ordered AlAs0.25P0.75 (P-43m, cubic) by GFN1-xTB (tight binding) -> longitudinal speed of sound in a polycrystal 6.615 km/s, transverse speed of sound in a polycrystal 3.633 km/s, elastic Debye temperature 434.2 K
GaAl2P2As (P3m1, trigonal), Zn(Al) (next to 3 As and 1 P), 1-in-8 replacement by PBEsol -> lattice constant a 3.885 Å, lattice constant c 9.659 Å, mean distance from the doped site to its 4 nearest neighbours 2.399 Å, change in volume per atom -0.465 %
Bi5SbTe9 (Cm), sheet, 1 layer by LDA (remark: doubtful: it includes the strain energy of another functional's geometry) -> formation energy -0.13 eV/atom
SnGe4Si (P3m1), P substituting for Sn, 1 in 4 by PBEsol (remark: doubtful) -> density of states within about 0.4 eV of the Fermi level 0.154 states/eV per atom
Cs2SiF6 (cesium silicofluoride) (Fm-3m, cubic) by SevenNet-l3i5 (machine-learned potential) -> formation energy -3.20 eV/atom; vs experimental value: formation enthalpy -2801 kJ/mol (298 K)
SrBaH4 (P4/mmm), (101) surface, 7.1 Å film by PBE -> ionization energy 4.21 eV
eta2-AlCu, Co(Cu) (site 3 of 3), 1-in-15 replacement by PBEsol (remark: doubtful) -> substitution energy -0.70 eV
2H-carborundum(10-10) surface, H-capped slab of thickness 13.3 Å by HSE06@PBE -> theoretical smallest direct gap 3.980 eV; vs experimental value: bulk SiC (3C, F-43m): smallest direct gap 6.0 eV (298 K)